## WZrTa$_2$C$_2$ (space group P3m1)
DFT (PBEsol) results
bulk modulus: 247 GPa

## Al$_2$Zn$_3$CdAg$_2$S$_8$ (space group P1)
DFT (PBEsol) results
volume: 21 Å³/atom

## LuBa$_2$O$_3$Br (space group P4/nmm)
DFT (PBEsol) results
remark: without LO-TO splitting
highest-frequency Γ mode without LO–TO splitting: 582 cm⁻¹

## In$_2$RhPt (space group P4/mmm)
r²SCAN+rVV10+SOC results
remark: doubtful
mean Fermi speed: 7.349 10⁵ m/s

## MgAuIn (space group F-43m)
r2SCAN meta-GGA results
remark: without LO-TO splitting
highest-frequency Γ mode without LO–TO splitting: 206 cm⁻¹

## Al$_2$Pd$_4$YLu (space group P$\bar{6}$m2)
PET-OMat-S (machine-learned potential) results
elastic constant C$_{44}$: 37.63 GPa
Poisson's ratio (Voigt–Reuss–Hill average): 0.332
longitudinal wave speed c$_L$ in a polycrystal: 4.376 km/s
polycrystalline transverse sound velocity: 2.197 km/s
θ$_D$ from the mean sound velocity: 276.4 K

## ScLuTe (space group P4/nmm)
r2SCAN meta-GGA results
formation energy per atom: -0.9 eV atom⁻¹

## RhIrW$_2$ (space group Cmmm)
DFT (PBEsol) results
formation energy per atom: -0.2 eV atom⁻¹

## Zn$_6$NbZr (space group P4/mmm)
DFT (PBEsol) results
remark: without LO-TO splitting
highest-frequency Γ mode without LO–TO splitting: 236 cm⁻¹

## PbBaSe$_2$ (space group P4/mmm)
WC results
remark: without LO-TO splitting
highest-frequency Γ mode without LO–TO splitting: 158 cm⁻¹

## InB$_5$P$_4$As$_2$ (space group P3m1)
GFN1-xTB (tight binding) results
remark: without LO-TO splitting
highest-frequency Γ mode without LO–TO splitting: 779 cm⁻¹

## CuHg2GaS4 (space group I-4)
MVS results
harmonic mean of the directional hole effective masses: 0.378 m₀

## SbNS (space group P2$_1$/c)
DFT-LDA results
remark: doubtful: it includes the strain energy of another functional's geometry
formation energy per atom: -0.1 eV atom⁻¹

## Al$_2$In$_2$NP$_3$ (space group Pmm2)
PET-OMAD-S (machine-learned potential) results
remark: without LO-TO splitting
highest-frequency Γ mode without LO–TO splitting: 627 cm⁻¹

## Ba3MgO (space group Pm-3m)
PET-OMAD-S (machine-learned potential) results
remark: without LO-TO splitting
highest-frequency Γ mode without LO–TO splitting: 148 cm⁻¹

## B4P3Sb (space group P3m1)
WC results
volume: 13 Å³/atom

## Ga3AlSb2P2 (space group Cmm2)
r2SCAN meta-GGA results
formation energy per atom: -0.3 eV atom⁻¹

## BaCdO2 (space group P3121), on the lattice of BaZnO2
HSE06 hybrid DFT results
calculated E$_g$: 3.3 eV

## Zn$_2$HgMgTe$_4$ (space group P3m1), biaxially strained by -3% in the (0001) plane
PET-OMat-S (machine-learned potential) results
remark: without LO-TO splitting
highest-frequency Γ mode without LO–TO splitting: 276 cm⁻¹

## Al$_2$In$_2$PSb$_3$ (space group R3m)
HSE06 hybrid DFT results
volume: 30 Å³/atom

## ordered Sn$_{0.1}$Si$_{0.3}$Ge$_{0.6}$ (space group Cm)
r2SCAN meta-GGA results
calculated E$_g$: 0.5 eV

## La$_4$O (space group Pm$\bar{3}$m)
PET-OMAD-S (machine-learned potential) results
longitudinal wave speed c$_L$ in a polycrystal: 3.680 km/s
polycrystalline transverse sound velocity: 1.730 km/s
θ$_D$ from the mean sound velocity: 192.4 K

## Bi4Te3O4 (space group Amm2), on the lattice of Bi4Se3O4
r2SCAN meta-GGA results
remark: without LO-TO splitting
highest-frequency Γ mode without LO–TO splitting: 423 cm⁻¹

## MgYScHfO6 (space group R3), -2.4% biaxial strain in the (0001) plane
MACE-MPA-0+D3(BJ) (machine-learned potential) results
volume: 12 Å³/atom

## MoZrN (space group Pmn2$_1$)
BEEF-vdW results
formation energy per atom: -0.7 eV atom⁻¹

## LaRuBN (space group P4/nmm)
r2SCAN meta-GGA results
remark: doubtful
resistivity ρ at 300 K: 36 μΩ cm

## TiTa$_2$Si$_3$C$_6$ (space group P3m1), applied [0001]–[11$\bar{2}$0] shear of +2.4%
HSE06 hybrid DFT results
average DOS within approximately ±0.4 eV of the Fermi level: 0.244 states/eV per atom
strain energy E$_s$: 1.030 meV atom⁻¹
shearing stress: 1.326 GPa

## ordered Sn$_{0.125}$Si$_{0.875}$ (space group P$\bar{4}$m2), biaxially strained by +1.2% in the (001) plane
r2SCAN meta-GGA results
volume: 22 Å³/atom

## Ca2AsF (space group Pmmn)
DFT (PBEsol) results
formation energy per atom: -2.2 eV atom⁻¹

## Cd$_2$MgS$_3$ (space group P3m1), (0001)-plane biaxial strain: +3.6%, cell clamped out of plane
DFT (PBEsol) results
remark: doubtful
strain energy E$_s$: 23.93 meV atom⁻¹

## AgPtCu (space group P4/nmm)
r2SCAN meta-GGA results
lowest q = 0 optical phonon frequency ν$_{opt}$ (minus sign if imaginary): 63.18 cm⁻¹

## ScIn2AlN4 (space group Cmmm), at 4.5 GPa
HSE06 hybrid DFT results
calculated direct band gap: 2.396 eV